Calculated properties

Calculations on UIr2 (Fd-3m) with r2SCAN yield an electronic DOS in a window of about ±0.4 eV centered on the Fermi energy of 1.198 states/eV per atom, a spin polarization near the Fermi level of 32.98 % and a highest spin magnetic moment among all atomic sites of 1.924 μ_B. With PBEsol+SOC, we obtain for Ti6TaIn5 (Cmmm) an electronic DOS in a window of about ±0.4 eV centered on the Fermi energy of 0.963 states/eV per atom. Calculations on Mg_In in Pd2InSb (P-6m2) (substituted fraction x = 1/8) with HSE06 yield an electronic DOS in a window of about ±0.4 eV centered on the Fermi energy of 0.395 states/eV per atom. Calculations on SrLaTeSe (R3m) with r2SCAN-L yield an electronic DOS in a window of about ±0.4 eV centered on the Fermi energy of 0.519 states/eV per atom. With r2SCAN+SOC, we obtain for Cd substituting for Ag (site 3 of 4) in Ag4Zn8Ga (Pmm2) (25% Cd) an electronic DOS in a window of about ±0.4 eV centered on the Fermi energy of 0.256 states/eV per atom. With HSEsol, we obtain for Sr3Rh2Zn (R-3c) (remark: doubtful: the average over energy may be far from the value at the Fermi level itself, and can even change the other way) an electronic DOS in a window of about ±0.4 eV centered on the Fermi energy of 0.356 states/eV per atom. With r2SCAN, we obtain for Sc_Pt in Pt2B (P6_3/mmc) (substituted fraction x = 1/16) an electronic DOS in a window of about ±0.4 eV centered on the Fermi energy of 0.360 states/eV per atom. Calculations on Ti_Cr (next to 8 Au and 4 Cr) in Cr3Au5 (Cmmm) (substituted fraction x = 1/12) with PBEsol (remark: not the ground state) yield an electronic DOS in a window of about ±0.4 eV centered on the Fermi energy of 0.803 states/eV per atom, a spin polarization near the Fermi level of 28.88 %, a total spin magnetic moment of the cell of 42.88 μ_B and a highest spin magnetic moment among all atomic sites of 3.622 μ_B. Calculations on a neutral Nb vacancy (next to 4 C and 2 N) in TiNb3C2N2 (I4/mmm) (32-atom cell) with r2SCAN+D3(BJ)-ATM+SOC yield an electronic DOS in a window of about ±0.4 eV centered on the Fermi energy of 0.326 states/eV per atom. With r2SCAN, we obtain for LaPtGe2 (Cmcm) an electronic DOS in a window of about ±0.4 eV centered on the Fermi energy of 0.351 states/eV per atom. Calculations on Sr2Pd4CuGe3 (P-4m2) with HSE06 yield an electronic DOS in a window of about ±0.4 eV centered on the Fermi energy of 0.436 states/eV per atom. Calculations on ZrPd2Si2 (I4/mmm) with MS-PBEl yield an electronic DOS in a window of about ±0.4 eV centered on the Fermi energy of 0.497 states/eV per atom. Calculations on LiO8 (P-1) with r2SCAN+D3(BJ) yield an electronic DOS in a window of about ±0.4 eV centered on the Fermi energy of 0.300 states/eV per atom. Calculations on Hf2Ru6C (Fm-3m) with MS-B86bl yield an electronic DOS in a window of about ±0.4 eV centered on the Fermi energy of 0.942 states/eV per atom. Calculations on Pb_Al (site 1 of 2) in Ni9Al3C (P4/mmm) (16.7% Pb-doped) with OFR2 (remark: doubtful: the average over energy may be far from the value at the Fermi level itself, and can even change the other way) yield an electronic DOS in a window of about ±0.4 eV centered on the Fermi energy of 0.605 states/eV per atom. With AM05, we obtain for ScPtPd2 (P4/mmm) an electronic DOS in a window of about ±0.4 eV centered on the Fermi energy of 0.708 states/eV per atom.